DFT results

According to DFT (PBEsol), the neutral Au vacancy (8-fold site) in MgAu6 (space group P4/mmm) (28 atoms per supercell) has a DOS within ~0.4 eV of EF of 0.273 states/eV per atom.
According to hybrid DFT (HSE06), KRb4AuO2Te (space group P4/mmm) has an elastic stiffness coefficient c44 of 7.56 GPa, an alloy formation enthalpy from the P4/mmm parent compounds K5AuO2Te and Rb5AuO2Te of 5.570 meV per atom, a VRH Poisson's ratio of 0.299, a polycrystalline longitudinal sound velocity of 2.922 km/s, a polycrystalline shear wave velocity of 1.564 km/s and a Debye temperature from elastic constants of 161.3 K.
According to rMS-RPBEl, a neutral Ga-on-As antisite (site 2 of 2) in In6GaP5As2 (space group Cm) (42-atom cell, from the pure elements) (remark: doubtful: it includes the strain energy of another functional's geometry) has an E_f of 1.78 eV.
At the hybrid DFT (HSE06) level, Ta2SnO6 (space group C2/c) shows a calculated maximum bandgap in the neighbourhood of the Fermi energy of 3.130 eV and a calculated electronic gap between occupied and empty levels of 3.130 eV.